First-principles data

* ScAlN2 (P3m1), (11-20) surface, 6.7 Å film: DFT (PBE) electron affinity 2.18 eV
* (11-20)-oriented ordered In$_{0.5}$Ga$_{0.5}$P surface (P3m1), 6.0 Å film: r2SCAN meta-GGA electron affinity 4.39 eV
* ZnMgSSe (P3m1), Cl-on-Se substitution (ClSe), 1 in 9: PBE+D3 calculated widest gap near the Fermi level 1.925 eV, calculated gap between filled and empty levels 0.000 eV
* (11-20)-oriented Si$_2$CGe surface (R3m), 3.5 Å film: DFT (PBE) mean distance to the nearest neighbour 1.944 Å, distance between the film's outermost nuclei 2.959 Å, shortest distance between two atoms 1.783 Å
* Lu2S3 (R-3c), (0001) surface, 12.0 Å film: HSE06@PBE electron affinity 4.56 eV
* ZrSeTe (P-3m1), sheet, 2 layers: PBE+D3(BJ) cleavage energy 0.48 J/m²
* SnAu$_5$ (R32), neutral Au monovacancy (VAu) (next to 9 Au and 3 Sn), 24-atom cell: r2SCAN meta-GGA density of states within about 0.4 eV of the Fermi level 0.279 states/eV per atom
* WPI (P63mc), sheet, 3 layers: PBE+D3(BJ) density of states within about 0.2 eV of the Fermi level 0.380 states/eV per atom